compound & space group & case & functional & remark & result \\
\hline
MgZn4SSe4 & R3m & (11-20) surface, 4.0 Å film & PBEsol & - & ionization energy 5.91 eV \\
HgZn5S5Te & P3m1 & Cd substituting for Zn (site 5 of 5), 1 in 15 & PBE & - & computed gap between filled and empty levels 0.000 eV \\
B33 ZrNi & - & W$_{\mathrm{Zr}}$, sublattice concentration 1/12 & MACE-MPA-0 (machine-learned potential) & - & substitution energy 1.62 eV \\
LiOH & P4/nmm & sheet, 5 layers & MACE-MPA-0+D3(BJ) (machine-learned potential) & - & cleavage energy 0.32 J/m2 \\
VNbC2 & P-6m2 & (11-20) surface, 8.8 Å film & PBEsol & - & work function 3.74 eV \\
Cd$_6$S$_5$Se & P$\bar{3}$m1 & - & r2SCAN+rVV10 & doubtful & density of states within about 0.4 eV of the Fermi level 0.033 states/eV per atom \\
(11$\bar{2}$0)-oriented alpha-LiGaO$_2$ surface & - & t$_{film}$ = 7.2 Å & HSE06@PBE & - & electron affinity 2.84 eV \\
Zn$_4$TeO$_3$ & P$\bar{4}$3m & - & MACE-MPA-0 (machine-learned potential) & - & volume 15.4 Å³/atom \\
(100)-oriented ordered Cd$_{0.2}$Hg$_{0.8}$Se surface & I$\bar{4}$m2 & t$_{film}$ = 8.9 Å & r2SCAN+D3(BJ) & - & ionization energy 5.67 eV \\
(100)-oriented monoclinic AlNbO$_4$ surface & C2/m & t$_{film}$ = 17.5 Å & revPBE & doubtful: it includes the strain energy of another functional's geometry & surface energy 1.32 J/m2 \\
CrBr$_3$ & - & sheet & r2SCAN & doubtful: it includes the strain energy of another functional's geometry & formation energy -1.22 eV/atom \\
Ga$_4$N$_2$PAs & P3m1 & neutral V$_{\mathrm{Ga}}$ (next to 3 As and 1 P), 32-atom supercell & PBE & - & density of states within about 0.4 eV of the Fermi level 0.139 states/eV per atom \\
(11$\bar{2}$0)-oriented ZnGeN$_2$ surface & P3m1 & t$_{film}$ = 8.0 Å & PBEsol & - & ionization energy 5.27 eV \\
VS & Pnma & (100) surface, 5.8 Å film & PBEsol & - & ionization energy 4.85 eV \\
(110)-oriented IrNiCuAl$_3$ surface & P4mm & t$_{film}$ = 6.3 Å & r2SCAN & doubtful: it includes the strain energy of another functional's geometry & surface energy 1.73 J/m2 \\
FeNiPt$_3$Y & P-6m2 & - & PBEsol & - & density 13.47 g/cm³; mean distance to the nearest neighbour 2.613 Å; lattice constant a 5.272 Å; lattice constant c 4.038 Å; mean distance from Ni to its 6 nearest neighbours 2.525 Å; mean distance from Pt to its 6 nearest neighbours 2.561 Å \\